Simulation summary

1. Al(CH3)3 adsorbed on Al/Sc-terminated Al3Sc(111) precovered with 2.5 (MeCp) per nm², 2.03 nm² cell: RPBE//rev-vdW-DF2 (remark: the same calculation in rev-vdW-DF2 missed its lab check on clean surfaces; the surface itself rearranges; may include a further rebuilding of the surface) adsorption energy (negative if bound) 0.17 eV
2. CoCp2 adsorbed on bare Mo(110), molecular adsorption, coverage 0.89 nm⁻²: r2SCAN+rVV10 (remark: this method missed its lab check; partly dissociated, with a bond stretched by over 18%) adsorption energy (negative if bound) -4.41 eV
3. HCOOH adsorbed on amorphous HfO2 with 6.7 F per nm², coverage 0.84 per nm², intact: HSE06-D3//r2SCAN+rVV10 (remark: not checked against measurements; one small patch, and a learned potential made the glass; the surface is metastable, as it has a lower form; at best metastable, as a reacted form is lower in r2SCAN+rVV10; a bond of the surface opens) adsorption energy (negative if bound) -1.55 eV
4. CH3 adsorbed on the Al/Ir-terminated (110) surface of IrAl precovered with Al at 3.9 nm⁻², simulation cell of 1.02 nm² in the surface plane: optB88-vdW//rev-vdW-DF2 (remark: the same calculation in rev-vdW-DF2 missed its lab check on clean surfaces) adsorption energy (negative if bound) -2.94 eV, change in adsorption energy from the clean surface (positive if weaker) -0.94 eV